Calculated properties

ωB97M-V/C-PCM//B3LYP-D4 predicts that the aqueous cleavage of the Si-O bond of SiH2(SiH3)-OH (a cluster model of silicon) by F⁻ (3 further explicit waters, etchant at 1 mol/L, associative path) (remark: this method missed its lab check; rough, as its top isn't a saddle) has a log10 of the Eyring rate per bond in s⁻¹ (25 °C, 1 mol/L of etchant) of -3.6. ωB97M-V/C-PCM//B3LYP-D4 predicts that aqueous H2SO5 oxidation of Si–H in Si(OSiH3)2(SiH3)-H, a native-oxide-on-silicon cluster model (3 further explicit waters, etchant at 1 mol/L, its parts already together, multistep oxidation) (remark: this method missed its lab check; the change with temperature is unreliable) has a log10 of the Eyring rate per bond in s⁻¹ (80 °C, 1 mol/L of preassociated etchant) of -8.0 and a log10 of the Eyring rate per bond in s⁻¹ (130 °C, 1 mol/L of preassociated etchant) of -6.8.